Q: What does rev-vdW-DF2 give for scission of CH3CH(CH3)NC(CH3)NC(CH3)CH3* into CH3CH(CH3)NC(CH3)NC(CH2)CH3* and H* on the (100) face of the δ phase of Ni2Si terminated by Ni (axes b < a < c) (remark: not checked against measurements)?
A: The ΔE_r (each adsorbed species calculated separately) is -0.08 eV.

Q: What does optB88-vdW//r²SCAN+rVV10 give for the reaction [C5H9O2]* + Ru(tmm)(CO)3 → [C5H9O2]Ru(tmm)(CO)2* + CO (Ru(tmm)(CO)3 = tricarbonyl(trimethylenemethane)ruthenium) at a full inhibitor layer of pivalic acid (bound by tBuCOOH + OH* → C5H9O2* + H2O; 2.8 per nm²), less one molecule per cell, on a-SiO2 slab with 4.1 surface OH per nm² (1.45 nm² cell) (remark: not checked against measurements; one patch of a glass that a learned potential made; the slab has a lower form)?
A: The energy change of reaction from isolated reactants to adsorbed products is 0.55 eV and the reaction energy between isolated reactants and isolated products is 0.79 eV.

Task: estimate the r²SCAN+rVV10//rev-vdW-DF2 result for the reaction HiPr-amd* → iPr-amd* + H* on Ni/Si-terminated NiSi(111) (HiPr-amd: N,N'-diisopropylacetamidine, iPr-amd: N,N'-diisopropylacetamidinate) (remark: not checked against measurements).
Answer: ΔE_r (each adsorbed species calculated separately) -0.43 eV

Q: What does rev-vdW-DF2 give for the elementary step CH3CHO* + O* → CH2CHO* + OH* on Ru(0001) (remark: not checked against measurements)?
A: The ΔE_r (each adsorbed species calculated separately) is 0.23 eV.